crystal & symmetry & case & method & remark & result \\
\hline
Au segregated at the Σ3 (112)[1-10] symmetric tilt grain boundary in fcc Cu & - & Cu substitutional site, 3.2 Å off the boundary plane, 1 solute/0.63 nm² & r²SCAN & this method missed its lab check & E_seg relative to a substitutional site in bulk Cu (negative if bound) -0.20 eV \\
SiH3N(CH3)2(ads) → N(CH3)2(ads) + SiH3(ads) on Si-terminated TiSi2(111) (C54 phase) precovered with 5.9×10¹⁴ I atoms/cm² & - & 1.36 nm² surface supercell & r2SCAN+rVV10//rev-vdW-DF2 & the same calculation in rev-vdW-DF2 missed its lab check on clean surfaces' barriers; an adsorbed state may be short-lived; the layer has a lower arrangement that the search missed; the surface itself rearranges & energy barrier for the surface reaction from the adsorbed initial state 0.59 eV \\
hydroxylated monoclinic-phase HfO2(001) at 7.6 bridging OH per nm² & - & reaction O-H* + (O)2Zr(C5H5)(NMe2)* → (O)3Zr(C5H5)* + HNMe2 (later ligand exchange; following O-H* + ZrCp(NMe2)3 → O-Zr(C5H5)(NMe2)2* + HNMe2 and then O-H* + O-Zr(C5H5)(NMe2)2* → (O)2Zr(C5H5)(NMe2)* + HNMe2; the grafted Zr is bonded to three O of the surface), 1.06 nm² surface cell & r2SCAN+rVV10 & - & zero-point correction to the activation barrier -0.14 eV; zero-point correction to the reaction energy to the separated products -0.04 eV \\
sphalerite (ZnS) & - & sulfur monovacancy, charge 0, atom: Zn with 3 S at 2.39 to 2.45 Å and 2 Zn at 2.89 Å, 1.8 Å from the defect & PBEsol ΔSCF on r2SCAN geometries & such values missed their lab check, which had only other elements & Zn 2p core-electron binding energy shift (ΔCEBE) relative to the pristine lattice -0.01 eV \\
non-crystalline In-Ga oxide of metal composition In:Ga = 2:1 & - & O atom (bonded to 2 In and 1 Ga; 2.98 Å from the defect) at interstitial H (charge -1; as H on metal; nearest metals In at 1.9 Å, In at 1.9 Å, Ga at 2.3 Å, In at 3.2 Å and Ga at 3.3 Å) & HSE06 on r2SCAN geometries & such values missed their lab check; a learned potential made the glass; usually not the lowest form at this charge & ¹⁷O quadrupolar coupling constant C_Q 5.11 MHz \\
adsorbed SiH3 on Mo(321) with preadsorbed Si at 5.4 atoms/nm² & - & 1.11 nm² surface supercell & optB88-vdW//rev-vdW-DF2 & the same calculation in rev-vdW-DF2 missed its lab check on clean surfaces; an adsorbed state may be short-lived & E_f (vs. SiH4(g), H2(g)) -1.71 eV; adsorption energy penalty vs. the clean surface (positive = weaker binding) 0.53 eV \\
α-cristobalite SiO2(101) surface with 4.9 single silanol groups per nm² & - & band of the umbrella of CH3 bonded to Al (one mode per cell) at the reacting site after the step O-SiMe3* + AlMe2(OiPr) → O-AlMe(OiPr)* + SiMe4 (earlier: SiMe3(NMe2) binds at O-H and loses NMe2 as HNMe2), 1.6 nm² supercell & PBEsol & not checked against measurements; the product may have lower forms; rough, from few k-points & in-plane IR intensity per cell (x + y) 19 km/mol \\
amorphous In-Ga-Zn oxide (In:Ga:Zn = 1:4:1) & - & Ga atom (bonded to 4 O at 1.77 to 1.86 Å), defect-free, quenched sample 6 & HSE06 on r2SCAN geometries & such values missed their lab check; a learned potential made the glass & quadrupole interaction constant C_Q of the ⁷¹Ga nucleus -22.3 MHz \\
the gas-phase ligand exchange Al(CH3)2Cl + SiH(CH3)3 → AlH(CH3)Cl + Si(CH3)4 & - & - & transition-state theory with Eckart tunneling on PBE0-D3(BJ)//ωB97X-D3(BJ) & not checked against measurements & log10 of the high-pressure-limit rate constant (cm³ molecule⁻¹ s⁻¹) at 100 °C -27.5; log10 of the high-pressure-limit rate constant (cm³ molecule⁻¹ s⁻¹) at 200 °C -25.0; log10 of the high-pressure-limit rate constant (cm³ molecule⁻¹ s⁻¹) at 300 °C -23.3; log10 of the high-pressure-limit rate constant (cm³ molecule⁻¹ s⁻¹) at 400 °C -22.1 \\
α-Al2O3 & R-3c & Ga on Al's site next to interstitial Cu, charge 0, spin 1/2, about C3 symmetry, nucleus: Al with 6 O at 1.84 to 1.99 Å, 3.35 Å from the atom with the most spin, mean of 3 alike & DD-PBE0 on HSE06 geometries & this charge is never the stable one; the isotropic part lacks core polarization & isotropic ²⁷Al HFCC 3.51 MHz; ²⁷Al anisotropic hyperfine constant b (A∥ = a + 2b) 0.33 MHz \\
bixbyite In2O3 & No. 206 & magnesium-fluorine pair (Mg_In–F_i), charge -1, spin 1/2, on the In site with 6 O at a mean 2.18 Å, about C1 symmetry, nucleus: In with 6 O at 2.12 to 2.25 Å, 3.52 Å from the atom with the most spin & HSE06 & a lower, rearranged state exists & indium-115 quadrupole coupling constant eQV_zz/h 126 MHz; EFG asymmetry parameter η 0.83; spin density integrated over the atom's Voronoi cell -0.001 electrons; net s-electron spin within the atom's projector augmented-wave sphere -0.001 electrons; net p-electron spin within the atom's projector augmented-wave sphere -0.001 electrons \\
bilayer of GaSe-type Ga2SSe (Se-Ga-Ga-S from the bottom) on HfS2 in AbC BaaB stacking & - & stacking sequence read from the bottom up, capital letters denote anions, lattice-matched by strain & HSE06 on r2SCAN+rVV10 geometries & not checked against measurements & computed bandgap energy 1.46 eV \\
gaseous P(OH)(OiPr)2⁻ & - & doublet, in loosely held pieces, anion of: hydroxydiisopropoxyphosphine & ωB97X-D3(BJ) & - & ZPVE 5.759 eV \\
gaseous Al(iBu)Cl2 & - & name: dichloro(isobutyl)aluminium & binary-encounter-Bethe (BEB) theory on Hartree-Fock orbitals with an ωB97M-V threshold & this method missed its lab check & maximum total ionisation cross section by electron impact 19.0 Å² \\
interstitial hydrogen in low-density amorphous InGaZnO4 (4.75 g/cm³) & - & model 8 (168 atoms/cell) & r2SCAN + transition-state theory & a learned potential made the glass; the activation energy is too high, to judge by measurements & log10 of the diffusion prefactor in cm²/s (charge +1, 100 to 400 °C) -1.6 \\
hydroxylated monoclinic ZrO2(-111), with 4.5 bridging OH per nm² & - & C atom (bonded to 3 H and Pt; one of 3 alike) of intact adsorbed Pt(MeCp)Me3, coverage 0.75 per nm² & HSE06 ΔSCF on r2SCAN+rVV10 geometries & its lab check passed, but had no case like this & C 1s core-level binding energy (CLBE, from the surface's pre-adsorption vacuum level, aligned to one measured peak) 288.73 eV \\